[r²SCAN] thallium trifluoride (space group No. 62), (100)-oriented surface, 8.8 Å thick film: CBM depth below vacuum = 7.1 eV
[r2SCAN+rVV10] Sr3Ga2Al2 (space group C2/m), Tl substituting for Al, 1 in 8: energy of substitution = -0.1 eV
[WC] Ge11C (space group C2) (remark: doubtful: the gap is so narrow that the bands may be crossed or inverted): theoretical bandgap energy = 0.1 eV
[GGA-PBEsol] Li8Te3S (space group Pm-3m): theoretical density = 3.195 g/cc, nearest-neighbor distance averaged over all atoms = 2.615 Å, a = 6.253 Å, average distance from S to its 8 nearest neighbors = 2.568 Å, average distance from Te to its 8 nearest neighbors = 2.757 Å
[GGA-PBEsol] NiPtRu2Si4 (space group No. 38): density of states within about 0.4 eV of the Fermi energy = 0.489 states/eV per atom
[r²SCAN] rhombohedral double perovskite IrLaBa2O6: a = 6.095 Å, lattice constant c = 14.67 Å
[CHGNet 0.3.0 (machine-learned potential)] Ni5Ru (space group No. 59), (001)-oriented surface, 10.0 Å thick film: γ_surf = 2.1 J/m2
[r²SCAN] MgAg2TiSe4 (space group I-4), neutral Ti-on-Mg antisite, 32-atom cell: mean outward displacement of first-shell atoms from the defect site = -0.025 Å, largest displacement magnitude among host-lattice atoms = 0.064 Å